{"compound": "rock-salt InP", "space_group": "Fm-3m", "system": "(110) surface, 9.8 Å film", "method": "PET-OMAD-S (machine-learned potential)", "surface energy σ [J m-2]": 0.8, "experiment": "InP (F-43m): surface energy = 0.86 J/m² ((110) face, fracture surface energy)"}
{"compound": "NaLiTaNbO6", "space_group": "R3, No. 146", "method": "DFT-PBEsol", "remark": "doubtful", "conduction-band effective mass [m0]": 2.19}